Simulation summary

We ran BLYP on a Pt-for-Rh substitution (PtRh) in CuRhSiS4 (space group Imma) (1 in 4) (remark: doubtful: it includes the strain energy of another functional's geometry) and found that its ΔE_sub is 1.29 eV. We ran DFT-HSE06 on Mo substituting for Nb (12-fold site) in Nb5Te4 (space group I4/m) (1 in 15) (remark: doubtful: it includes the strain energy of another functional's geometry) and found that its ΔE_sub is 0.15 eV. When a Si-for-Ni substitution (SiNi) in 2H-BaNiO3 (1 in 6) is calculated with DFT-PBEsol, the ΔE_sub is -5.84 eV. We ran r²SCAN+SOC on an As-for-Ge substitution (AsGe) in CaPtGeSi2 (space group I4mm) (1 in 9) (remark: doubtful: it includes the strain energy of another functional's geometry) and found that its ΔE_sub is -0.16 eV.